orthorhombic Nb1 Pd1 Si1(210) surface (No. 62) (Si termination above Nb) was studied in DFT (r2SCAN), where its specific surface energy equals 2.0 J/m².
hexagonal Au2 La1(0001) surface (No. 191) (half a layer of Au termination above La) was studied in DFT (r2SCAN), where its specific surface energy equals 0.9 J/m².
Within r²SCAN+U, the (100) surface of SrMo3O6(PO4)2 (P21/m) (ending in Sr over O) is found to have a specific surface energy of 0.5 J/m².
Within DFT (r2SCAN), ThCr2Si2-type BaCo₂As₂(101) surface (No. 139) (half a layer of Ba termination above Co) is found to have a specific surface energy of 0.9 J/m².
Within DFT (r2SCAN), rhombohedral Cu1 O2 Sm1(011̄2) surface (No. 166) (O termination above SmCu) is found to have a specific surface energy of 0.8 J/m².
monoclinic Rh2 Sc3 Y2(001) surface (No. 12) (Sc termination above Rh) was studied in DFT (r2SCAN), where its specific surface energy equals 1.2 J/m².
tetragonal O6 Pb2 Ti1 Zr1(100) surface (No. 107) (2 O termination above Pb₂ZrTiO₂) was studied in DFT (r2SCAN), where its specific surface energy equals 0.9 J/m².
Within r²SCAN+rVV10, triclinic C₂H₂₀CuLi₂N₆O₂₂P₆(001) surface (No. 2) (H (out of LiH) termination above HN (out of HNO), H (out of CH), N, C (out of CH), O (out of HNO), H, Li (out of LiH) and HN) is found to have a specific surface energy of 0.3 J/m².
Within DFT (r2SCAN), the (11-20) surface of MgS (R3m) (ending in MgS over MgS) is found to have a specific surface energy of 0.7 J/m².
orthorhombic Cl5 K2 Mo1 O1(100) surface (No. 62) (half a layer of Cl termination above Cl) was studied in r²SCAN+rVV10, where its specific surface energy equals 0.2 J/m².
tetragonal Au1 Zr2(001) surface (No. 139) (half a layer of Au termination above Zr) was studied in DFT (r2SCAN), where its specific surface energy equals 1.5 J/m².
tetragonal O6 Sn2 Ti1(100) surface (No. 136) (3 O termination above TiSn₂) was studied in DFT (r2SCAN), where its specific surface energy equals 1.2 J/m².
monoclinic Bi2 La1 Rh2(100) surface (No. 11) (Bi termination above RhBi) was studied in DFT (r2SCAN), where its specific surface energy equals 0.7 J/m².
antiperovskite Ce₃AlC(111) surface (half a layer of C termination above Ce₃Al) was studied in DFT (r2SCAN), where its specific surface energy equals 1.2 J/m².
tetragonal As4 La2 Rh3 Ru1(112) surface (No. 115) (RhAs termination above La₂RuRhAs₂) was studied in DFT (r2SCAN), where its specific surface energy equals 1.1 J/m².
Within DFT (r2SCAN), orthorhombic Ga2 Mg5 Sr1(011) surface (No. 71) (half a layer of Sr termination above Mg) is found to have a specific surface energy of 0.9 J/m².
Within DFT (r2SCAN), the (210) surface of BiIrSe (P213) (ending in half a plane of Ir over Bi2Se2) is found to have a specific surface energy of 1.0 J/m².
orthorhombic Cu2 O5 Sr2(110) surface (No. 55) (O termination above Cu) was studied in DFT (r2SCAN), where its specific surface energy equals 1.2 J/m².
The (010) surface of Ag2TeS3 (Cmc21) (ending in S over Te and Ag2S2) was studied in r²SCAN+rVV10, where its specific surface energy equals 0.2 J/m².
cryolite-type Na₃AlH₆(010) surface (H termination above H and NaH) was studied in DFT (r2SCAN), where its specific surface energy equals 0.5 J/m².
Within DFT (r2SCAN), orthorhombic Nb1 Rh1 Si1(001) surface (No. 62) (Nb termination above Si) is found to have a specific surface energy of 2.9 J/m².
monoclinic Mg1 Y2 Zn4(100) surface (No. 12) (half a layer of Mg termination above Zn) was studied in DFT (r2SCAN), where its specific surface energy equals 1.2 J/m².
Within DFT (r2SCAN), orthorhombic Ce1 Ga2 Ni1(131) surface (No. 65) (Ni termination above Ga) is found to have a specific surface energy of 1.2 J/m².
Within DFT (r2SCAN), tetragonal Cr1 Pt1 Ti2(101) surface (No. 123) (half a layer of Cr termination above Ti) is found to have a specific surface energy of 2.1 J/m².
monoclinic Ge2 Mg1 Mn1 O6(010) surface (No. 15) (MgO₂ termination above MnGe₂O₂) was studied in r²SCAN+U, where its specific surface energy equals 0.9 J/m².
C15 ZrW₂(111) surface (half a layer of W termination above Zr) was studied in DFT (r2SCAN), where its specific surface energy equals 3.3 J/m².
The (112̄0) face of grattarolaite (Fe₃O₃(PO₄)) (half a layer of FeO termination above half a layer of FeO and O) was studied in r²SCAN+U, where its specific surface energy equals 1.1 J/m².
Within r²SCAN+rVV10, triclinic C₁₁H₁₀Cl₂CuIN₂S₂(11̄0) surface (No. 2) (H termination above HI) is found to have a specific surface energy of 0.1 J/m².
Within DFT (r2SCAN), the (111) surface of ScCo3C (Pm-3m) (ending in half a plane of C over ScCo3) is found to have a specific surface energy of 2.3 J/m².
Within r²SCAN+U+rVV10, the (10-11) surface of Cs3Cr2Cl9 (P63/mmc) (ending in Cl over Cs) is found to have a specific surface energy of 0.3 J/m².
monoclinic Mg1 O4 W1(001) surface (No. 13) (O termination above O and MgW) was studied in DFT (r2SCAN), where its specific surface energy equals 0.6 J/m².
Within DFT (r2SCAN), tetragonal Mn1 Ta4 W1(001) surface (No. 123) (half a layer of Mn termination above Ta) is found to have a specific surface energy of 3.3 J/m².